Q: What does PBEsol+SOC give for the (1 0 0) facet of tetragonal MgNd2Ni2 (space group P4/mbm) (3.7 Å film)?
A: The D(E) averaged from about 0.2 eV below to about 0.2 eV above E_F is 2.597 states/eV per atom and the highest spin magnetic moment among all atomic sites is 3.181 μ_B.

Q: What does AM05 give for the (10-10) surface of MnCo (space group P-3m1) (6.3 Å film) (remark: doubtful)?
A: The D(E) averaged from about 0.2 eV below to about 0.2 eV above E_F is 1.423 states/eV per atom, the spin polarization around the Fermi energy is -7.84 % and the highest spin magnetic moment among all atomic sites is 1.854 μ_B.

Q: What does DFT-r2SCAN give for the (10-11) surface of Nb2Mo3 (space group R-3m) (11.2 Å film)?
A: The E_surf is 3.18 J/m^2.

Task: estimate the DFT-HSE06 result for BaAl2S4 (space group Cccm).
Answer: calculated E_gap 4.81 eV
In experiments on BaAl2S4 (cubic, Pa-3), the band gap is 4.1 eV.

Task: estimate the optB88-vdW result for a neutral S-on-Sn antisite (S_Sn) (site 3 of 3) in trigonal Sn3GeSSe7 (space group P3m1) (48-atom cell).
Answer: calculated energy of the lowest unoccupied state relative to the highest occupied state 0.186 eV

Q: What does DFT-r2SCAN give for orthorhombic Ba4CuAu3As4 (space group Imm2)?
A: The density ρ is 7.712 g cm⁻³, the nearest-neighbor distance averaged over all atoms is 2.863 Å, the unit cell dimension a is 4.521 Å, the b-axis lattice constant is 18.30 Å, the c-axis lattice parameter is 7.825 Å and the mean interatomic distance between copper and its 3 nearest neighbouring atoms is 2.537 Å.

Q: What does DFT-PBEsol give for the (0 1 0) facet of orthorhombic BaZnO2 (barium zincate) (space group Pna2_1) (11.0 Å film)?
A: The electron affinity χ is 1.61 eV.

Q: What does r2SCAN+SOC give for the (1 0 0) facet of orthorhombic In4GaN5 (space group Imm2) (3.4 Å film)?
A: The electron affinity χ is 4.02 eV.

Task: estimate the DFT-HSE06 result for Pd3Ni7 (space group P-6m2).
Answer: D(E) averaged from about 0.4 eV below to about 0.4 eV above E_F 0.364 states/eV per atom, spin polarization around the Fermi energy -33.89 % and highest spin magnetic moment among all atomic sites 1.236 μ_B

Q: What does DFT-PBEsol give for the (1 1 0) facet of tetragonal VMoFe2 (space group P4/mmm) (3.9 Å film) (remark: doubtful)?
A: The E_surf is 2.91 J/m^2.

Q: What does DFT-PBEsol give for a substitutional Ge impurity at the Ga site (Ge_Ga) in tetragonal AuZn4Ga (space group P4/mmm) (1 in 4) (remark: doubtful)?
A: The substitutional energy is 0.34 eV.

Task: estimate the DFT-PBEsol result for the (11-20) facet of trigonal Hf2Ta2CN3 (space group P-3m1) (7.7 Å film).
Answer: work function φ 4.20 eV

Task: estimate the r2SCAN+SOC result for Ti6Ir5 (space group Cmmm).
Answer: D(E) averaged from about 0.4 eV below to about 0.4 eV above E_F 0.817 states/eV per atom

Q: What does r2SCAN+SOC give for the (1 1 0) facet of cubic ScPtAgIn (space group F-43m) (4.7 Å film)?
A: The D(E) averaged from about 0.2 eV below to about 0.2 eV above E_F is 0.667 states/eV per atom.

Q: What does DFT-HSE06 give for a neutral Ir-on-Mg antisite (Ir_Mg) in cubic MgTiIrRh (space group F-43m) (32-atom cell)?
A: The D(E) averaged from about 0.4 eV below to about 0.4 eV above E_F is 0.311 states/eV per atom.

Q: What does DFT-HSE06 give for a substitutional Ti impurity at the Zn site (Ti_Zn) in wurtzite zinc sulfide (space group P6_3mc) (1 in 18)?
A: The calculated widest DOS gap near the Fermi level E_F is 1.661 eV, the calculated energy of the lowest unoccupied state relative to the highest occupied state is 1.649 eV, the net spin magnetization integrated over the cell is 2 μ_B and the highest spin magnetic moment among all atomic sites is 1.557 μ_B.
In the lab, undoped ZnS (2H, P63mc) shows a band gap of 3.91 eV (2 K, gap at Gamma).

Task: estimate the DFT (LDA) result for a two-dimensional (2D) nanosheet of monoclinic SnGeSSe (space group P2_1/m) (1 layer).
Answer: electron affinity χ 3.93 eV

Task: estimate the optPBE-vdW result for a substitutional Si impurity at the Ga site (Si_Ga) in rhombohedral Ca4Ag2InGa (space group R-3m) (1 in 4) (remark: doubtful: it includes the strain energy of another functional's geometry).
Answer: substitutional energy -0.01 eV

Q: What does HSE12 give for a two-dimensional (2D) nanosheet of orthorhombic AuHS (space group Aem2) (2 layers)?
A: The calculated E_gap is 3.18 eV.

Q: What does DFT-r2SCAN give for monoclinic VW3Cr2B4 (space group C2)?
A: The D(E) averaged from about 0.4 eV below to about 0.4 eV above E_F is 0.496 states/eV per atom.

Task: estimate the DFT-HSE06 result for the (1 0 1) facet of tetragonal CoGe2 (cobalt digermanide) (space group I4/mcm) (7.5 Å film) (remark: doubtful: it includes the strain energy of another functional's geometry).
Answer: E_surf 1.03 J/m^2

Q: What does DFT (LDA) give for a (110)-cut slab of LiNi2Si (about 10 Å thick)?
A: The work function φ is 4.28 eV.

Q: What does DFT-PBEsol give for a substitutional Pd impurity at the Al site (Pd_Al) in vanadium aluminum carbide MAX phase (space group P6_3/mmc) (1 in 8)?
A: The D(E) averaged from about 0.4 eV below to about 0.4 eV above E_F is 0.579 states/eV per atom.

Task: estimate the DFT-PBEsol result for BaGaGe (space group P63/mmc).
Answer: D(E) averaged from about 0.4 eV below to about 0.4 eV above E_F 0.474 states/eV per atom